the reaction H2* + Cl* → HCl* + H* on Si-terminated NiSi2(111) precovered with 9.5 Cl per nm² (1.15 nm² cell) was studied in rev-vdW-DF2 (remark: the barrier may be too high, as the path starts above the reactants' lowest state; the surface itself rearranges; the layer rearranges into a higher form than its reference, and a lower one may exist; DFT didn't follow the whole path), where its d(H–H) at the saddle point for the bond being cleaved equals 1.08 Å, its H-Cl bond length in the transition state (forming bond) equals 1.55 Å, its TS imaginary mode frequency with a frozen slab (absolute value) equals 567 cm-1, its q_ads(TS), net Bader charge equals -0.41 e and its zero-point vibrational energy correction to the forward reaction barrier equals -0.02 eV.